First-principles data

r2SCAN ΔSCF run on amorphous InGaZnO4 with a low mass density of 4.75 g cm⁻³, In atom (neighbours O at 2.03, 2.10, 2.15 and 2.23 Å; H at 1.83 Å; nearest metal Ga at 2.96 Å; 1.83 Å from the defect) at an O vacancy holding one H (charge +1; as H on metal; the missing O was bonded to 3 In; nearest metals In at 1.9 Å, In at 2.1 Å, In at 2.1 Å, Zn at 3.2 Å and Zn at 3.4 Å) (remark: not checked against measurements; a learned potential made the glass; without the cell's charged background, about 0.2 eV higher per unit of positive charge) finished: In 3d XPS binding energy shift vs. the mean over In atoms in the defect-free film = -0.06 eV